Calculated properties

hydroxylated w-ZnO(10-10), 3.0 OH_t + 3.0 OH_b + 3.0 H2O per nm², surface O atom (bonded to H and Zn, and to Ga of the adsorbate; accepting an H bond from O; 0.1 Å above the adsorbate-free surface's top heavy atom) beside the adsorbed product of the step O-H* + GaMe3 → O-GaMe2* + CH4, coverage = 0.75/nm2
functional: r²SCAN+rVV10
remark: the product may have lower forms
O-H bond distance: 0.97 Å
O-Zn bond distance: 1.97 Å
r(O_surf–Ga_ads): 2.02 Å
H···acceptor distance of the hydrogen bond accepted from O: 1.90 Å

hydroxylated α-cristobalite SiO2(101) (single silanols, 4.9 OH/nm²), O atom (in a molecule with no bond to the surface; bonded to H and C; accepting 2 H bonds from O, donating an H bond to O) of intact adsorbed tBuOH, coverage = 0.61/nm2
functional: r²SCAN+rVV10
O-H bond distance: 0.98 Å
O-C bond distance: 1.46 Å
length of the shortest hydrogen bond accepted from O (H to acceptor): 1.74 Å
H···O distance as donor D in D–H···O: 1.85 Å
z − z(top heavy atom of the adsorbate-free surface): 1.0 Å

hydroxylated monoclinic HfO2(001), with 7.6 bridging OH per nm², surface O atom (bonded to H and 2 Hf, and to Si of the adsorbate; 0.2 Å above the adsorbate-free surface's top heavy atom) beside the adsorbed product of the step O-H* + Si2Cl6 → O-Si(SiCl3)Cl2* + HCl (SiCl3 = trichlorosilyl), coverage 0.95 per nm²
functional: r²SCAN+rVV10
remark: the product may have lower forms
O-H bond distance: 0.97 Å
shortest O–Hf bond length: 2.25 Å
largest bonded O–Hf distance: 2.35 Å
r(O_surf–Si_ads): 1.85 Å

Ge(100)-(2×1) slab with one OH at the same end of every dimer in a row and one H at the opposite end, surface O atom (bonded to 2 H; donating an H bond to Cl, donating an H bond to O; 0.4 Å below the adsorbate-free surface's top heavy atom) beside reacted HCl (split into Cl (on Ge) and H2O (with OH from the slab, with no bond to the surface)), coverage = 0.78/nm2
functional: r²SCAN+rVV10
remark: other products may be lower
O-H bond distance: 0.97 Å
H···O distance as donor D in D–H···O: 1.88 Å
H···Cl distance as donor D in D–H···Cl: 2.45 Å